DFT results

PBE+D3(BJ) run on orthorhombic chromium diiodide, nanosheet, layer count 2 finished: IP = 4.40 eV
GGA-PBEsol run on Fe2AsI (space group P-6m2), (11-20) surface, 7.5 Å film finished: net magnetic moment μ = 1.29 Bohr magnetons per atom